Calculated properties

gamma′-gallium monoselenide (No. 166) by r2SCAN+D4 -> D_calc 4.99 g cm⁻³, formation energy ΔEcp relative to the most competing phases -88 meV atom⁻¹ [lab value: GaSe (hexagonal): density = 5.03 g/cm³ (300 K)]
tetragonal BaAgGe3 (No. 107) by DFT (r2SCAN) -> D_calc 6.67 g cm⁻³, formation energy ΔEcp relative to the most competing phases 46 meV atom⁻¹, cohesive energy 3.65 eV/atom, DOS(EF) 0.22 per eV per atom
rhombohedral Ca3CdBr8 (No. 166) by r2SCAN+rVV10 -> D_calc 3.87 g cm⁻³, formation energy ΔEcp relative to the most competing phases 8 meV atom⁻¹, cohesive energy 3.63 eV/atom
hexagonal thallium indium selenide (No. 194) by DFT (r2SCAN) -> D_calc 7.28 g cm⁻³, formation energy ΔEcp relative to the most competing phases 26 meV atom⁻¹, cohesive energy 3.03 eV/atom [lab value: TlInSe2 (tetragonal, I4/mcm): density = 7.18 g/cm³ (single crystal, 293 K)]
orthorhombic Bi2TeO4Br2 (No. 44) by r2SCAN+rVV10 -> D_calc 7.73 g cm⁻³, cohesive energy 3.56 eV/atom
Na2CaSiO4 (P213) by DFT (r2SCAN) -> D_calc 2.89 g cm⁻³, formation energy ΔEcp relative to the most competing phases 65 meV atom⁻¹, cohesive energy 5.20 eV/atom [lab value: density = 2.79 g/cm³ (isometric)]
orthorhombic scandium(III) chromate (No. 60) by DFT (r2SCAN) -> D_calc 2.64 g cm⁻³, formation energy ΔEcp relative to the most competing phases -97 meV atom⁻¹, cohesive energy 5.51 eV/atom
rhombohedral Li7Mg4N5 (No. 160) by DFT (r2SCAN) -> D_calc 2.18 g cm⁻³, formation energy ΔEcp relative to the most competing phases 21 meV atom⁻¹, cohesive energy 3.29 eV/atom
triclinic SnSbSF3 (No. 1) by DFT (r2SCAN) -> D_calc 4.37 g cm⁻³, cohesive energy 3.67 eV/atom
SrSnN2 (R-3m) by DFT (r2SCAN) -> D_calc 6.74 g cm⁻³, cohesive energy 4.07 eV/atom
tetragonal ScAg2 (No. 139) by DFT (r2SCAN) -> D_calc 7.78 g cm⁻³, formation energy ΔEcp relative to the most competing phases -55 meV atom⁻¹, cohesive energy 3.55 eV/atom, DOS(EF) 0.37 per eV per atom
Zr5PdBi3 (P63/mcm) by DFT (r2SCAN) -> D_calc 9.84 g cm⁻³, formation energy ΔEcp relative to the most competing phases -32 meV atom⁻¹, cohesive energy 4.93 eV/atom, DOS(EF) 0.62 per eV per atom
hexagonal CaCu2Si (No. 194) by DFT (r2SCAN) -> D_calc 4.57 g cm⁻³, formation energy ΔEcp relative to the most competing phases -2 meV atom⁻¹, cohesive energy 3.98 eV/atom, DOS(EF) 0.30 per eV per atom
cubic NaYIr4 (No. 216) by DFT (r2SCAN) -> D_calc 14.08 g cm⁻³, formation energy ΔEcp relative to the most competing phases 11 meV atom⁻¹, cohesive energy 6.05 eV/atom, DOS(EF) 0.60 per eV per atom
triclinic Si4(OH)5F11 (No. 1) by r2SCAN+rVV10 -> D_calc 3.27 g cm⁻³, cohesive energy 4.85 eV/atom
Sr2NbO4 (Pbam) by r2SCAN+rVV10 -> D_calc 5.44 g cm⁻³, formation energy ΔEcp relative to the most competing phases 88 meV atom⁻¹, cohesive energy 6.19 eV/atom
hexagonal KZnP (No. 194) by r2SCAN+rVV10 -> D_calc 3.16 g cm⁻³, formation energy ΔEcp relative to the most competing phases -103 meV atom⁻¹, cohesive energy 2.64 eV/atom
monoclinic NaBBr4 (No. 11) by r2SCAN+rVV10 -> D_calc 3.43 g cm⁻³, formation energy ΔEcp relative to the most competing phases 15 meV atom⁻¹, cohesive energy 3.18 eV/atom
cubic Lu3MgN (No. 221) by r2SCAN+rVV10 -> D_calc 8.95 g cm⁻³, cohesive energy 4.92 eV/atom, DOS(EF) 0.731 per eV per atom
monoclinic Rb2KPOS3 (No. 8) by DFT (r2SCAN) -> D_calc 2.74 g cm⁻³, cohesive energy 3.64 eV/atom
orthorhombic La2Y2Sn3Si (No. 38) by DFT (r2SCAN) -> D_calc 6.11 g cm⁻³, DOS(EF) 0.53 per eV per atom
SbF3 (R-3) by r2SCAN+rVV10 -> D_calc 4.55 g cm⁻³, cohesive energy 3.80 eV/atom [lab value: SbF3 (Ama2): density = 4.38 g/cm³, cohesive energy = 3.66 eV per atom (heats of formation)]
In3Se4 (P-3m1) by r2SCAN+rVV10 -> D_calc 5.42 g cm⁻³, formation energy ΔEcp relative to the most competing phases 81 meV atom⁻¹, cohesive energy 3.27 eV/atom, DOS(EF) 0.46 per eV per atom
rhombohedral Sc2TcZn3 (No. 166) by DFT (r2SCAN) -> D_calc 6.48 g cm⁻³, cohesive energy 3.49 eV/atom, DOS(EF) 0.491 per eV per atom
rhombohedral Hf4Ti2C (No. 166) by DFT (r2SCAN) -> D_calc 10.62 g cm⁻³, cohesive energy 6.37 eV/atom, DOS(EF) 0.54 per eV per atom
monoclinic RbSeO2F (No. 8) by DFT (r2SCAN) -> D_calc 3.89 g cm⁻³, formation energy ΔEcp relative to the most competing phases 6 meV atom⁻¹, cohesive energy 3.62 eV/atom
CoSn-type RhPb by DFT (r2SCAN) -> D_calc 12.28 g cm⁻³, cohesive energy 4.28 eV/atom, DOS(EF) 0.32 per eV per atom
trigonal Ba4Bi3Po5 (No. 164) by r2SCAN+rVV10 -> D_calc 7.36 g cm⁻³, formation energy ΔEcp relative to the most competing phases 100 meV atom⁻¹, cohesive energy 3.57 eV/atom, DOS(EF) 0.23 per eV per atom
tetragonal LiBaSn3 (No. 107) by DFT (r2SCAN) -> D_calc 5.77 g cm⁻³, formation energy ΔEcp relative to the most competing phases 27 meV atom⁻¹, cohesive energy 3.20 eV/atom, DOS(EF) 0.23 per eV per atom
trigonal NaSnTa2S4 (No. 156) by DFT (r2SCAN) -> D_calc 6.75 g cm⁻³, cohesive energy 5.16 eV/atom, DOS(EF) 0.20 per eV per atom
tetragonal BaCuS2 (No. 129) by r2SCAN+rVV10 -> D_calc 4.93 g cm⁻³, formation energy ΔEcp relative to the most competing phases -20 meV atom⁻¹, cohesive energy 4.52 eV/atom, DOS(EF) 0.41 per eV per atom
NbOBr3 (C2) by r2SCAN+rVV10 -> D_calc 4.44 g cm⁻³, formation energy ΔEcp relative to the most competing phases -13 meV atom⁻¹, cohesive energy 4.38 eV/atom